| Formula | Space group | Case | Method | Remark | Result |
|---|---|---|---|---|---|
| ReI3 | P21/m | Mo_Re (7-fold site), on 1 of 6 sublattice sites | r2SCAN+rVV10 | - | total magnetization of the cell 1 Bohr magnetons; largest atomic spin magnetic moment 0.382 Bohr magnetons |
| stannite Cu2ZnSiTe4 | I-42m | vanadium substitutional on Zn, on 1 of 5 sublattice sites | PBEsol | - | total magnetization of the cell 3 Bohr magnetons; largest atomic spin magnetic moment 2.393 Bohr magnetons |
| Cd2Zn5S7 | R3m | neutral H_i, supercell of 42 atoms | r2SCAN | doubtful: the moment doesn't fit the electron count, so bands are partly filled on this k-mesh | total magnetization of the cell 0.875 Bohr magnetons; largest atomic spin magnetic moment 0.161 Bohr magnetons |
| Ca3SnF2 | Cmcm | neutral V_Sn, supercell of 24 atoms | r2SCAN+D3(BJ) | - | total magnetization of the cell 2 Bohr magnetons; largest atomic spin magnetic moment 0.042 Bohr magnetons |
| Rb3NaW2O8 | P-3m1 | As_O (2-fold site), on 1 of 16 sublattice sites | GAM | - | total magnetization of the cell 1 Bohr magnetons; largest atomic spin magnetic moment 0.339 Bohr magnetons |
| Ga4BNP4 | Cm | neutral V_P (site 1 of 4), supercell of 30 atoms | r2SCAN | - | total magnetization of the cell 1 Bohr magnetons; largest atomic spin magnetic moment 0.174 Bohr magnetons |
| RaAlO6I | P312 | neutral O_i, supercell of 27 atoms | PBEsol | doubtful: the cell's symmetry or starting geometry may have kept it from a lower structure | total magnetization of the cell 2 Bohr magnetons; largest atomic spin magnetic moment 1.216 Bohr magnetons |
| Ba2CuWO6 | I4/mmm | neutral Ba vacancy, 30-atom cell | MS0 | doubtful: the run may have ended in a false, metastable or unconverged electronic or spin state | total magnetization of the cell 0.000 Bohr magnetons; largest atomic spin magnetic moment 0.001 Bohr magnetons |
| Li2O | Pnma | P substituting for O, 12.5% P | PBEsol+D3 | - | total magnetization of the cell 1 Bohr magnetons; largest atomic spin magnetic moment 0.529 Bohr magnetons |
| Na2MnGeO4 | Pc | neutral V_Na (site 1 of 2), supercell of 32 atoms | r2SCAN | - | total magnetization of the cell 19 Bohr magnetons; largest atomic spin magnetic moment 4.096 Bohr magnetons |
| TaO2F | Ima2 | Mo_Ta, on 1 of 8 sublattice sites | HSE06 | doubtful | total magnetization of the cell 1 Bohr magnetons |
| Li2HgBr4 | P-42m | Ga_Hg, on 1 of 4 sublattice sites | HSE06 | doubtful | total magnetization of the cell 0.500 Bohr magnetons; largest atomic spin magnetic moment 0.094 Bohr magnetons |